Simulation summary

PBEsol run on tetragonal zinc silicon nitride (ZnSiN₂) in I-42d finished: elastic stiffness coefficient c13 = 167.9 GPa, elastic stiffness coefficient c33 = 302.7 GPa, elastic stiffness coefficient c44 = 171.8 GPa, isotropic Poisson ratio (VRH) = 0.261, longitudinal acoustic velocity (polycrystalline average) = 8.686 km/s, transverse sound velocity v_t of the polycrystalline aggregate = 4.942 km/s
PBEsol run on Sc3InS6 in R3 finished: elastic stiffness coefficient c13 = 63.89 GPa, elastic stiffness coefficient c33 = 123.8 GPa, elastic stiffness coefficient c44 = 33.90 GPa, isotropic Poisson ratio (VRH) = 0.338, longitudinal acoustic velocity (polycrystalline average) = 5.994 km/s, transverse sound velocity v_t of the polycrystalline aggregate = 2.963 km/s
LDA run on tetragonal SrLiAs in P4/nmm finished: elastic stiffness coefficient c13 = 32.34 GPa, elastic stiffness coefficient c33 = 65.05 GPa, elastic stiffness coefficient c44 = 34.52 GPa, isotropic Poisson ratio (VRH) = 0.215, longitudinal acoustic velocity (polycrystalline average) = 4.672 km/s, transverse sound velocity v_t of the polycrystalline aggregate = 2.814 km/s
SOGGA11 run on tetragonal SrNa₂SiO₄ in I-42m (remark: doubtful: it relaxed to a cell whose proportions differ from the given one's by over 8%) finished: elastic stiffness coefficient c13 = 36.96 GPa, elastic stiffness coefficient c33 = 113.7 GPa, elastic stiffness coefficient c44 = 18.66 GPa, isotropic Poisson ratio (VRH) = 0.321, longitudinal acoustic velocity (polycrystalline average) = 4.807 km/s, transverse sound velocity v_t of the polycrystalline aggregate = 2.467 km/s
PBEsol run on tetragonal SnAl₂ZnAs₄ in I-42m finished: elastic stiffness coefficient c13 = 50.16 GPa, elastic stiffness coefficient c33 = 97.46 GPa, elastic stiffness coefficient c44 = 46.70 GPa, isotropic Poisson ratio (VRH) = 0.272, longitudinal acoustic velocity (polycrystalline average) = 4.944 km/s, transverse sound velocity v_t of the polycrystalline aggregate = 2.767 km/s
PBEsol run on rhombohedral InZnPtBa in R3m finished: elastic stiffness coefficient c13 = 35.90 GPa, elastic stiffness coefficient c33 = 64.46 GPa, elastic stiffness coefficient c44 = 13.17 GPa, isotropic Poisson ratio (VRH) = 0.353, longitudinal acoustic velocity (polycrystalline average) = 3.116 km/s, transverse sound velocity v_t of the polycrystalline aggregate = 1.484 km/s
LDA run on Ca4As2BrI in R-3m finished: elastic stiffness coefficient c13 = 24.12 GPa, elastic stiffness coefficient c33 = 58.14 GPa, elastic stiffness coefficient c44 = 25.07 GPa, isotropic Poisson ratio (VRH) = 0.241, longitudinal acoustic velocity (polycrystalline average) = 4.292 km/s, transverse sound velocity v_t of the polycrystalline aggregate = 2.506 km/s
PBEsol run on Al4P2AsSb in P3m1 finished: elastic stiffness coefficient c13 = 37.00 GPa, elastic stiffness coefficient c33 = 147.6 GPa, elastic stiffness coefficient c44 = 29.43 GPa, isotropic Poisson ratio (VRH) = 0.280, estimated Vickers hardness (empirical correlation) = 5.620 GPa, longitudinal acoustic velocity (polycrystalline average) = 6.066 km/s